Calculated properties

With SCAN, we obtain for ordered Si$_{0.5}$Ge$_{0.1}$Sn$_{0.4}$ (I$\bar{4}$m2) (at 8 GPa) an atomic volume of 23.7 A^3/atom. Calculations on CuSi (Immm) with AM05 yield an atomic volume of 13.7 A^3/atom. With PET-OMAD-S+D3(BJ) (machine-learned potential), we obtain for ordered Ga$_{0.5}$Al$_{0.5}$Sb (P3m1) (+2% uniaxial strain along [0001]) a strain energy of 3.123 meV per atom and a σ$_{uniaxial}$ (tensile > 0) of 1.815 GPa. Calculations on PtZn$_{2}$Ga (P4/mmm) with HSE06 hybrid DFT yield a K$_{0}$ of 120 GPa.